Calculated properties

Formula & Symmetry & System & Theory & Remark & Result \\
\hline
AlCl3 adsorbed on Al-terminated RuAl(100) precovered with 1.9 chd per nm² & - & 1.61 nm² cell, chd: 1,3-cyclohexadiene & r2SCAN+rVV10//rev-vdW-DF2 & the same calculation in rev-vdW-DF2 missed its lab check on clean surfaces & E_ad (negative = bound) -2.84 eV \\
4H-SiC & - & fluorine-silicon pair (F_i–Si_C), at the k site of C, total magnetic moment 0 μ_B for q = +3 and 1 μ_B for q = +2 & HSE06 + one-dimensional multiphonon theory & one charge is never the lowest (negative U); the repulsion is overstated; such values missed their lab check badly, and real capture can be far faster & direct non-radiative multiphonon capture cross-section for holes at 300 K, defect initially in charge state +2 3.8e-21 cm²; direct non-radiative multiphonon capture cross-section for holes at 150 K, defect initially in charge state +2 4.7e-23 cm²; direct non-radiative multiphonon capture cross-section for holes at 450 K, defect initially in charge state +2 3e-20 cm²; hole capture coefficient C_p at 300 K by direct multiphonon capture, initial charge state +2 3.4e-14 cm³/s; E_a(σ_p) near 300 K, q = +2 before capture 0.15 eV \\
the reaction CH2CNH* → CH2CN* + H* on Al-terminated NiAl(100) & - & - & optB88-vdW//rev-vdW-DF2 & not checked against measurements & reaction energy with each species adsorbed separately -0.31 eV \\
(101) facet of SiO2 in the α-cristobalite phase capped with 4.9 OCH3 per nm² & - & Cl atom (bonded to C of the surface) of reacted BCl3 (split into BCl2 (on O) and CH3Cl (with CH3 from the slab, with no bond to the surface)), at a coverage of 0.61/nm² & r2SCAN+rVV10 & other products may be lower & Cl–C(surf) bond length 1.79 Å; height relative to the topmost heavy atom of the surface before adsorption 0.7 Å \\
GaN(10-10), with one NH2 on each top Ga and one H on each top N & - & recoil ejection of NH2 from the surface, kick along the outward normal to the group NH2 as a whole, which has 1 N-Ga bond to the surface and whose N lies 0.73 Å below the highest atom, 0.99 nm² cell at 0 K & PBEsol on r2SCAN geometries & not checked against measurements & frozen-fragment dissociation energy for loss of neutral NH2 4.24 eV \\
hafnon (HfSiO4) & - & nitrogen-boron pair (N_O–B_Si), charge +3, spin 1/2, about C1 symmetry, nucleus: O with 1 Si at 1.63 Å and 2 Hf at 2.10 to 2.39 Å, 2.81 Å from the atom with the most spin & PBEsol on HSE06 geometries & - & ¹⁷O Fermi contact term -6.26 MHz; anisotropic ¹⁷O hyperfine coupling constant b (A∥ = a + 2b) -2.75 MHz; ¹⁷O NQCC -2.69 MHz; Voronoi spin population of the atom 0.018 electrons \\
alpha-Al2O3 & R-3c & Cr on Al's site, charge +2, spin 1/2, about C1 symmetry, nucleus: O with 1 Cr at 1.82 Å and 3 Al at 1.92 to 2.07 Å, 1.82 Å from the atom with the most spin & DFT-HSE06 & - & ¹⁷O Fermi contact term -0.36 MHz; anisotropic ¹⁷O hyperfine coupling constant b (A∥ = a + 2b) -11.4 MHz; Voronoi spin population of the atom 0.027 electrons; site-projected net spin of p character (PAW sphere) 0.014 electrons \\
amorphous phase of In-Ga-Zn-O with 4:1:1 cation stoichiometry & - & O atom (bonded to 2 In, 1 Ga and 1 Zn; 3.16 Å from the defect) at interstitial H (charge -1; as a hydroxyl; nearest metals In at 2.4 Å, Ga at 2.5 Å, In at 2.5 Å, In at 2.6 Å and Zn at 2.7 Å) & LAK on r2SCAN geometries & such values missed their lab check; a learned potential made the glass; it may ionize in a larger cell; metals trap two of the electrons, and in HSE06 such forms are almost never as stable as charge +1; includes a lasting rearrangement of the glass & C_Q (e²qQ/h) of ¹⁷O 1.52 MHz \\
WN & Pm-3m & V on W's site, rich limits set by the pure elements or spontaneous vacancies, ignoring other compounds & optB86b-vdW on r2SCAN geometries & not checked against measurements & V impurity formation energy in the W-rich limit, referenced to bulk V -0.63 eV; V impurity formation energy in the N-rich limit, referenced to bulk V -1.72 eV \\
a single Pt adatom on one layer of pseudomorphic Cu on Pt(111) & - & - & transition-state theory on RPBE & not checked against measurements; the added element's arrangement is assumed; the prefactor is assumed, and may be tenfold off; only a scale, as the barrier is under 3 kT & site-to-site jump frequency per path along the easiest direction at 250 °C 9.7e+11 s⁻¹; site-to-site jump frequency per path along the easiest direction at 400 °C 2.1e+12 s⁻¹ \\
orthorhombic Hf0.5Zr0.5O2 between TiN(111) electrodes with 5.6 more O per nm² & - & Ti atom (bonded to 3 N at 2.00 to 2.18 Å, 3 O at 2.17 to 2.66 Å and 1 F at 2.41 Å; bonded to the added F; in the electrode's outer plane that the polarization points towards) at interstitial F (1.6 Å into the electrode from the electrode's outer plane that the polarization points towards) in a stack & PBEsol ΔSCF on r2SCAN geometries & atoms' shifts narrowly missed their lab check; one small model of the interface; the oxide has a head-to-head domain wall; includes a wider rearrangement of the stack; atoms move off their sites; the defect has rebonded away from its first site & Ti 2p3/2 BE (vs. E_F, calibrated to one measured line) 455.55 eV; Ti 2p core-level shift relative to the mean binding energy inside the defect-free electrode -0.04 eV; initial-state Ti 2p CLS vs. the mean electrode-interior line without the defect 0.19 eV; core-hole relaxation part of the Ti 2p chemical shift with respect to the average line inside the electrode in the pristine structure -0.23 eV \\
clean bixbyite-type Y2O3(111) & - & etch step *OH + *OH → *O + H2O(g) (H2O forming from OH and a neighbouring OH; once the site has reacted with 2 HCl), 1.94 nm² supercell & HSE06-D3(BJ)//r2SCAN+rVV10 & not checked against measurements; a better way to the gas may need less; the initial surface may have a lower form; the saddle may be that of another motion & overall energy barrier (largest increase from any state to a subsequent one, including desorption) 3.43 eV \\
elementary step MoO2Br2* → MoO2Br* + Br* on CO-covered Mo(321) with 7.2 preadsorbed CO per nm² & - & 1.11 nm² surface supercell & rev-vdW-DF2 & this method missed its lab check on clean surfaces' barriers; the saddle has no imaginary mode on a rigid slab; the layer rearranges into a higher form than its reference, and a lower one may exist; the clean surface's value is doubtful & ΔE_TS relative to the clean surface (gas-phase reference for both) 2.33 eV \\
OH-terminated amorphous HfO2 (6.7 OH nm⁻²) & - & Zr atom (in Cl3Zr; bonded to 3 Cl, and to 2 O of the surface) of the adsorbed product of the step O-H* + ZrCl4 → O-ZrCl3* + HCl, at a coverage of 0.84/nm² & r2SCAN on r2SCAN+rVV10 geometries & one small patch, and a learned potential made the glass; the product may have lower forms & Bader effective charge of zirconium in the ground state 2.46 e; Bader atomic charge q(Zr) in the core-hole final state, hole charge counted 2.46 e; Bader electrons gained by the adsorbate upon core-hole creation (overestimates the charge transfer) 0.44 \\
HfZrO4 & Pc & Ga on Hf's site next to Ta on Hf's site, polar orthorhombic phase, Hf and Zr in alternate (001) planes, charge -1, spin 1/2, about C1 symmetry, nucleus: O with 1 Ta at 2.04 Å, 1 Zr at 2.13 Å and 1 Hf at 2.15 Å, 2.04 Å from the atom with the most spin & DFT-HSE06 & - & site-projected net spin of p character (PAW sphere) 0.003 electrons \\
Si-O bond-breaking step in wet etching of Ti silicate by aqueous HF (cluster model Si(OH)3-OTi(OH)3) & - & microsolvated by 3 extra waters, 1 mol/L etchant, associative route & PBE0-D3(BJ)/SMD//B3LYP-D4 & this method missed its lab check; includes the metal's uptake of water; the metal may hold too few waters; forms with a further bridge, which can be much lower, were left out & Gibbs energy change ΔG for forming the prereaction complex from the separated reactants at 25 °C 0.7 kJ mol⁻¹; Gibbs free energy of the first transition state (Si-F bond formation) relative to the separated reactants at 25 °C 42.8 kJ mol⁻¹; ΔG_IM relative to the sum of the isolated reactants (adduct intermediate, T = 25 °C) 16.5 kJ mol⁻¹; Gibbs free energy of TS2 (Si–O bond cleavage) relative to the separated reactants at 25 °C 44.7 kJ mol⁻¹ \\